F at the fcc Au Σ5 (310)[001] symmetric tilt GB, most favorable segregation site, 1 solute per 0.54 nm²; r2SCAN meta-GGA; shortest F-Au distance from the solute: 2.24 Å; Bader charge of the F solute: -0.69 e; Voronoi volume of the F solute: 17.0 Å³